First-principles data

Within r2SCAN, a dilute As solute in TaN (space group P-62m) is found to have a heat of solution of arsenic on the nitrogen sublattice of 4.02 eV, an enthalpy of solution of As substituting for N at the solubility limit of 4.91 eV and an As_N defect relaxation volume ΔV$_{rel}$ of 15.0 Å³.

Within r2SCAN, an isolated As impurity in N8 Zr7 (space group #2) is found to have a heat of solution of arsenic on the nitrogen sublattice of 2.36 eV, an enthalpy of solution of As substituting for N at the solubility limit of 2.36 eV and an As_N defect relaxation volume ΔV$_{rel}$ of 11.9 Å³.

Within r2SCAN, an isolated As impurity in ζ-dimanganese nitride is found to have a heat of solution of arsenic on the nitrogen sublattice of 1.17 eV, an enthalpy of solution of As substituting for N at the solubility limit of 2.19 eV and an As_N defect relaxation volume ΔV$_{rel}$ of 20.0 Å³.

Within r2SCAN, an isolated As impurity in N2 Ta1 Y1 (space group #62) is found to have a heat of solution of arsenic on the nitrogen sublattice of 1.54 eV, an enthalpy of solution of As substituting for N at the solubility limit of 3.59 eV and an As_N defect relaxation volume ΔV$_{rel}$ of 15.0 Å³.

Within r2SCAN, a dilute As solute in η-Ta2N3 (space group Pnma) is found to have a heat of solution of arsenic on the nitrogen sublattice of 3.65 eV, an enthalpy of solution of As substituting for N at the solubility limit of 3.65 eV and an As_N defect relaxation volume ΔV$_{rel}$ of 12.7 Å³.

A dilute As solute in delta′-NbN (space group P63/mmc) was studied in PBEsol, where its heat of solution of arsenic on the nitrogen sublattice equals 3.75 eV, its enthalpy of solution of As substituting for N at the solubility limit equals 4.68 eV and its As_N defect relaxation volume ΔV$_{rel}$ equals 13.8 Å³.

Within r2SCAN, an isolated As impurity in Mg1 N3 Ta2 (space group #193) is found to have a heat of solution of arsenic on the nitrogen sublattice of 3.63 eV, an enthalpy of solution of As substituting for N at the solubility limit of 4.80 eV and an As_N defect relaxation volume ΔV$_{rel}$ of 14.8 Å³.